First-principles data

Within DFT-r2SCAN, RuSrO4 [P2_1/c] is found to have a site magnetic moment (max.) of 0.79 Bohr magnetons, a μ_0M of 0.00 T and an energetic preference for ferromagnetism over the lowest-lying alternative ordering of -11.1 meV per magnetic atom.
Within DFT-r2SCAN, WLaSr3N5 [Pna2_1] is found to have an E_form of -1.2 eV atom⁻¹.
Within DFT-r2SCAN, HfHO (106) [P-4m2] is found to have a surface energy per unit area of 1.2 J/m^2.
NiSbAs [Cc] was studied in DFT-r2SCAN, where its net spin moment equals 0.0 Bohr magnetons per atom.
In the lab, AlF3 (R-3c) shows a band gap of 11.0 eV (approximate value). AlF3 [I4132] was studied in DFT-r2SCAN, where its calculated band gap equals 9.1 eV.
Hf2Zn [I4/mmm] was studied in DFT-r2SCAN, where its net spin moment equals 0.0 Bohr magnetons per atom.
Cu4MgY (311) [F-43m] was studied in DFT-r2SCAN, where its surface energy per unit area equals 1.4 J/m^2.
potassium chlorate [P-43m] was studied in DFT-r2SCAN, where its ion-clamped dielectric constant (r²SCAN) equals 1.90.
Within DFT-r2SCAN, lead nickelate (111) [Fd-3m] (remark: perhaps lowered by a distortion) is found to have a surface energy per unit area of 0.5 J/m^2.
Within DFT-r2SCAN, Lu2TeO6 [P2/c] (no spin) is found to have a calculated lowest direct bandgap of 3.03 eV.
Within DFT-r2SCAN, MoLu2O5 [P4/m] is found to have an E_form of -3.2 eV atom⁻¹.
Within DFT-r2SCAN, IrCo3Zn2S8 (100) [P4_332] (non-spin-polarized) (remark: may be polar) is found to have a surface energy per unit area of 1.1 J/m^2.
Within r²SCAN+rVV10, Sc2SnSiSe6 [P-1] is found to have a mean atomic volume of 27 A^3/atom.
Within vdW-DF-cx, GeAt2 [P-3m1] is found to have an E_form of -0.2 eV atom⁻¹.
Within DFT-r2SCAN, Cs2InBi [Ibca] is found to have a net spin moment of 0.0 Bohr magnetons per atom.
TaHf2C [P2_1/m] was studied in DFT-r2SCAN, where its E_form equals -0.5 eV atom⁻¹.
Within DFT-r2SCAN, AlScSiO5 [C2/c] is found to have a mass per unit volume of 3.41 g cm⁻³, a formation energy ΔE_cp relative to the most competing phases of 49 meV per atom and a cohesive energy of 6.66 eV atom⁻¹.
Ru2ZrO6 [Pmn2_1] was studied in DFT-r2SCAN, where its E_form equals -2.0 eV atom⁻¹.
Within DFT-r2SCAN, AuCu2Ti (201) [Pmmn] is found to have a WF of 4.5 eV.
WHfBaO6 [P312] was studied in DFT-r2SCAN, where its net spin moment equals 0.0 Bohr magnetons per atom.
Within DFT-r2SCAN, Al3Co2Fe3 [R3m] is found to have a mean atomic volume of 12 A^3/atom.
Within HSE06+D3, SnFeNiMgSe4 [P6_3mc] is found to have a mean atomic volume of 20 A^3/atom.
Within r²SCAN+U, CoBiBa2O5 [Pbcm] is found to have a calculated band gap of 1.7 eV.
Within DFT-PBEsol, UOs3B [Pm-3m] is found to have a net spin moment of 0.1 Bohr magnetons per atom.